DFT results

At the vdW-DF2 level, COS adsorbed on Ir(111), with a quarter layer of O in fcc hollows (2×2) (coverage 0.98 per nm², intact) (remark: at best metastable, as a reacted form is lower in r2SCAN+rVV10) shows a shortest S(adsorbate)-Ir(surface) bond length of 2.37 Å.
At the transition-state theory on optB88-vdW//r²SCAN+rVV10 level, the reaction [C4H9S]* + MoO2Cl2 → Cl* + [C4H9S]MoO2Cl at a full inhibitor layer of butanethiol (bound by BuSH + OH* → C4H9S* + H2O; 3.3 per nm²) on amorphous HfO₂ film surface with an areal OH density of 6.7/nm² (1.19 nm² surface unit cell, gas-phase pressure of 10 Pa) (remark: not checked against measurements; from a constrained structure, not a true saddle; in the adsorbed product the ligand only bridges to the surface; one patch of a glass that a learned potential made; the constraint may raise the top; the products lie above the transition state; the separated products may be too high; with estimated vibrations) shows a base-10 logarithm of the per-site net rate in s⁻¹ at 250 °C, assuming no competing reactions of 4.2, a base-10 logarithm of the per-site net rate in s⁻¹ at 400 °C, assuming no competing reactions of 3.7 and a base-10 logarithm of the per-site net rate in s⁻¹ at 550 °C, assuming no competing reactions of 3.0.